hybrid DFT (HSE06) predicts that the V_Al–Hf_Al center in theta-alumina (global-minimum configuration found for each charge state) (remark: the spin is unsure; its two charges lie on unlike sites or axes; not checked against measurements) has a trap level Et − Ev (0/-1) of 1.30 eV, a pressure coefficient of ε(0/-1) − EV of 7 meV/GPa and a d(EC − ET)/dp, 0/-1 level of 39 meV/GPa.